DFT results

DFT (r2SCAN) run on Na₃BaLaO₄ (P2₁/m, monoclinic) finished: calculated density = 4.44 g/cm3, E_compound − E_competing phases = 76 meV/atom, cohesive energy = 4.56 eV per atom
DFT (LDA) run on V₄GaGe₃ (I4/mcm, tetragonal) finished: calculated density = 7.66 g/cm3, DOS at E_F = 0.76 per eV per atom
r2SCAN+D4 run on Si(SO4)2 (R-3) finished: calculated density = 2.95 g/cm3, E_compound − E_competing phases = -34 meV/atom
DFT (r2SCAN) run on WReSiB (I4₁/amd, tetragonal) finished: calculated density = 14.33 g/cm3, E_compound − E_competing phases = 20 meV/atom, cohesive energy = 6.94 eV per atom, DOS at E_F = 0.32 per eV per atom
DFT (r2SCAN) run on LiErO₂ (I4₁/amd, tetragonal) finished: calculated density = 6.98 g/cm3, E_compound − E_competing phases = 16 meV/atom
DFT (r2SCAN) run on ScHfF₇ (P4₂mc, tetragonal) finished: calculated density = 4.66 g/cm3, E_compound − E_competing phases = 52 meV/atom, cohesive energy = 5.94 eV per atom
r2SCAN+rVV10 run on Li₂ZrN₂ (P3̄m1, trigonal) finished: calculated density = 4.40 g/cm3, E_compound − E_competing phases = -116 meV/atom, cohesive energy = 5.12 eV per atom
r2SCAN+rVV10 run on Cu₃PS₄ (I4̄2m, tetragonal) finished: calculated density = 4.29 g/cm3, E_compound − E_competing phases = 22 meV/atom, cohesive energy = 3.88 eV per atom
DFT (r2SCAN) run on RaRh2 (P4332) finished: calculated density = 9.19 g/cm3, cohesive energy = 4.20 eV per atom, DOS at E_F = 0.782 per eV per atom
optB86b-vdW run on Lu2CI2 (R-3m) finished: calculated density = 8.14 g/cm3, E_compound − E_competing phases = -44 meV/atom
DFT (r2SCAN) run on ordered Zr₀.₂Ti₀.₈C (I4/m, tetragonal) finished: calculated density = 5.28 g/cm3, E_compound − E_competing phases = 58 meV/atom, cohesive energy = 7.18 eV per atom, DOS at E_F = 0.13 per eV per atom
DFT (r2SCAN) run on CaYGe₃ (Immm, orthorhombic) finished: calculated density = 5.10 g/cm3, cohesive energy = 4.24 eV per atom, DOS at E_F = 0.342 per eV per atom
DFT (r2SCAN) run on Lu2Si2O7 (C2/m) finished: calculated density = 6.24 g/cm3, E_compound − E_competing phases = -20 meV/atom, cohesive energy = 6.93 eV per atom [observed: density 6.23 g/cm³ (thortveitite type, monoclinic)]
DFT (r2SCAN) run on L21 Ni₂ZrGa finished: calculated density = 8.30 g/cm3, E_compound − E_competing phases = 66 meV/atom, cohesive energy = 5.00 eV per atom, DOS at E_F = 0.80 per eV per atom
r2SCAN+rVV10 run on ReTeSe (F4̄3m, cubic) finished: calculated density = 9.75 g/cm3, cohesive energy = 4.71 eV per atom
DFT (r2SCAN) run on YPtP (P6̄m2, hexagonal) finished: calculated density = 9.16 g/cm3, cohesive energy = 5.91 eV per atom, DOS at E_F = 0.356 per eV per atom